DFT results

fully oxygen-covered TiN(111), with the O adatoms extending the N sublattice and a third of them carrying H, Ti atom (bonded to 4 Cl, and to O of the surface) of intact adsorbed TiCl4, surface concentration Γ = 1.08 nm⁻² by RPBE ΔSCF on r2SCAN+rVV10 geometries (remark: not checked against measurements; an idealized termination; less sure for a transition metal in a compound) => Ti 2p3/2 chemical shift from titanium bonded to 4 Cl in the free TiCl₄ molecule, vacuum-referenced by adding the adsorbate-free surface's work function -5.24 eV
TiSi₂(001) (Strukturbericht C54, clean surface), surface Ti atom (bonded to 8 Si, and to O of the adsorbate; level with the adsorbate-free surface's top heavy atom; one of 2 alike) beside intact adsorbed CF3COOH, surface concentration Γ = 0.64 nm⁻² by r2SCAN ΔSCF on r2SCAN+rVV10 geometries (remark: its lab check passed, but had no case like this; the thin slab distorts; the surface is metastable, as it has a lower form) => Ti 2p3/2 CLS relative to the substrate component 0.56 eV, initial-state contribution to the Ti 2p3/2 core-level shift relative to the substrate peak 0.92 eV, final-state (screening) contribution to the Ti 2p3/2 binding energy shift from the substrate line -0.36 eV